DFT results

F at the (114)[11̄0] Σ9 STGB of bcc Mo, with 1.19 solute atoms per square nanometre
functional: RPBE
remark: the same calculation in r2SCAN missed its lab check
segregation energy from its most stable site in bulk Mo (negative if bound) (most stable site): -2.52 eV